{"compound": "single Bi adatom at an A step (with a square microfacet) of Ag(111)", "method": "transition-state theory on RPBE with r2SCAN+rVV10's prefactor", "remark": "the same calculation in r2SCAN+rVV10 missed its lab check on barriers", "jump rate per path parallel to the step at its foot, 25 °C [s⁻¹]": 1.2e+07, "jump rate per path parallel to the step at its foot, 100 °C [s⁻¹]": 1.3e+08, "jump rate per path parallel to the step at its foot, 250 °C [s⁻¹]": 1.9e+09, "jump rate per path parallel to the step at its foot, 400 °C [s⁻¹]": 8.7e+09}
{"compound": "single Hf adatom at an A step (with a square microfacet) of Pt(111)", "method": "transition-state theory on RPBE with PBEsol's prefactor", "remark": "the same calculation in r2SCAN+rVV10 missed its lab check on barriers; the adatom is metastable, as it's lower once it enters or rearranges the surface", "jump rate per path parallel to the step at its foot, 25 °C [s⁻¹]": 0.93, "jump rate per path parallel to the step at its foot, 100 °C [s⁻¹]": 310, "jump rate per path parallel to the step at its foot, 250 °C [s⁻¹]": 230000, "jump rate per path parallel to the step at its foot, 400 °C [s⁻¹]": 8.8e+06}
{"compound": "single Zn adatom at an A step (with a square microfacet) of Os(0001)", "method": "transition-state theory on r2SCAN+rVV10", "remark": "this method missed its lab check on barriers", "jump rate per path parallel to the step at its foot, 25 °C [s⁻¹]": 330, "jump rate per path parallel to the step at its foot, 100 °C [s⁻¹]": 36000, "jump rate per path parallel to the step at its foot, 250 °C [s⁻¹]": 7.6e+06, "jump rate per path parallel to the step at its foot, 400 °C [s⁻¹]": 1.5e+08}
{"compound": "single Rh adatom at an A step (with a square microfacet) of Ni(111)", "method": "transition-state theory on RPBE", "remark": "the same calculation in r2SCAN+rVV10 missed its lab check on barriers", "jump rate per path parallel to the step at its foot, 25 °C [s⁻¹]": 8500, "jump rate per path parallel to the step at its foot, 100 °C [s⁻¹]": 460000, "jump rate per path parallel to the step at its foot, 250 °C [s⁻¹]": 4.3e+07, "jump rate per path parallel to the step at its foot, 400 °C [s⁻¹]": 5.4e+08}